First-principles data

compound, space group, method, shortest distance from Ni to its first shell of neighbours [Å], longest distance from Ni to its first shell of neighbours [Å]
CoNi2, C2/m, DFT-PBEsol, 2.426, 2.476
MoIrNi, P21/m, DFT-r2SCAN, 2.584, 2.776